{"formula": "Ta4Cr3C7", "sg": "R3", "case": "spins up-up-down", "xc": "AM05", "magnetic moment [μB/atom]": 0.09}
{"formula": "SnSSe", "sg": "Pccm, no. 49", "xc": "PET-OMat-S+D3(BJ) (machine-learned potential)", "volume per atom [A^3/atom]": 30.2}
{"formula": "copper(I) dicyanamide", "sg": "Cmcm, no. 63", "xc": "HSE06+D3(BJ)", "calculated smallest valence-to-conduction band gap at the same k-point [eV]": 3.601, "median energy of optical transitions [eV]": 6.988}
{"formula": "ErFeC2", "sg": "Amm2, no. 38", "xc": "SOGGA11", "heat of formation [eV per atom]": -0.41}
{"formula": "LaYSn2Sb2O12", "sg": "P31m, no. 157", "case": "under biaxial strain of +1.5% in the (0001) plane", "xc": "r2SCAN", "energy difference ΔE with respect to the unstrained lattice [meV per atom]": 5.338, "⟨σ_∥⟩ (tension positive) [GPa]": 4.265}
{"formula": "MoReS2Te2", "sg": "Cm, no. 8", "case": "+3.6% [001]/[010] shear strain", "xc": "rVV10", "calculated bandgap energy [eV]": 0.00}
{"formula": "rhombohedral aluminum carbide", "sg": "R-3m, no. 166", "case": "+1.12% [0001]/[11-20] shear strain", "xc": "SOGGA", "remark": "doubtful", "average electron effective mass [m₀]": 0.34}
{"formula": "Zr8NiRuGa2", "sg": "P422, no. 89", "xc": "AM05", "remark": "doubtful: it includes the strain energy of another functional's geometry", "heat of formation [eV per atom]": -0.40}